Formula  System  Theory  Remark  Stable charge state at the Si VBM [e]  Stable charge state at the Si CBM [e]
near-interface Si vacancy in SiO$_2$/Si(110)  Δz = 1.0 Å into Si from interface 1, bonded to 1 O, 3 Si  HISS  one site in one model; shallow levels aren't counted; includes a wider rearrangement of the stack  1  -1